Simulation summary

DFT (PBEsol) run on Σ35 (513)[11-2] symmetric tilt grain boundary in fcc Cu, boundary-normal tension at 0 K under lateral constraint, 40-site bicrystal cell (narrowest 4.4 Å across), GB-to-GB distance 12 Å (remark: not checked against measurements; the boundary rearranged before its highest stress) finished: change in the ideal tensile strength from the perfect crystal's (that being pulled the same way in its smallest cell) = -15.2 %
RPBE run on symmetric tilt grain boundary (11-21)[1-100] in hexagonal close-packed ruthenium, boundary-normal tension at 0 K under lateral constraint, 40-site bicrystal cell (narrowest 4.7 Å across), GB-to-GB distance 13 Å (remark: not checked against measurements) finished: change in the ideal tensile strength from the perfect crystal's (that being pulled the same way in its smallest cell) = -25.1 %
DFT (r2SCAN) run on the Σ19 (331)[1-10] symmetric tilt grain boundary in fcc Ir, pulled along its normal at 0 K with the lateral lattice held, 28-site bicrystal 2.7 Å across at its narrowest with boundaries 13 Å apart (remark: not checked against measurements) finished: change in the ideal tensile strength from the perfect crystal's (that being pulled the same way in its smallest cell) = -28.9 %